Calculated properties

tetragonal Ba6SiGeO10 [I-42m], (110) in-plane biaxial strain of -0.5%; DFT-r2SCAN; lattice constant a 7.306 Å; lattice constant c 11.40 Å; density 5.919 g/cm³; mean distance to the nearest neighbour 2.135 Å; shortest distance from Si to its first shell of neighbours 1.645 Å; longest distance from Si to its first shell of neighbours 1.646 Å
4H-SiC [P6_3mc], applied [11-20]–[1-100] shear of +3.6%; HSE06@PBE; theoretical smallest direct gap 4.275 eV [lab value: unstrained SiC (cubic, F-43m): smallest direct gap = 6.0 eV (300 K)]
cubic GeNiSi [F-43m]; DFT (LDA); density of states within about 0.2 eV of the Fermi level 0.342 states/eV per atom; mean Fermi velocity 7.792 10⁵ m/s
orthorhombic AlB3P4 [Imm2]; PET-OMat-S (machine-learned potential) (remark: doubtful: it includes the strain energy of another functional's geometry); energy of formation 0.2 eV per atom
MgGeI4, 2D slab, in the CdGeI4 lattice; DFT-PBEsol; theoretical band gap 2.4 eV
Sc2AlN3 [C2/m]; DFT-PBEsol; shortest distance from N to its first shell of neighbours 2.086 Å; longest distance from N to its first shell of neighbours 2.243 Å
CdInAlO4 [Imma], +1.5% biaxial strain in the (001) plane; MACE-MPA-0 (machine-learned potential); energy relative to the unstrained cell 2.392 meV/atom; mean in-plane stress, positive in tension 2.017 GPa
trigonal Ca3SnNb2O9 [P-3m1]; DFT-PBEsol; energy of formation -2.6 eV per atom
tetragonal NdPd2Si2 [I4/mmm], ε_biax = +2.4% in the (001) plane, all other strains zero; DFT-PBEsol (remark: doubtful: the run may have ended in a false, metastable or unconverged electronic or spin state); net moment 0.7 μB per atom
orthorhombic NbW2 [Fmmm]; PW91; density of states within about 0.2 eV of the Fermi level 0.450 states/eV per atom; mean Fermi velocity 8.093 10⁵ m/s
Ge3SiO8 [R-3], +1.2% biaxial strain in the (0001) plane; DFT-PBEsol; strain normal to the (0001) plane -0.679 %
orthorhombic K4BiAsO5 [Amm2]; MACE-MPA-0 (machine-learned potential); volume 23 Å³ per atom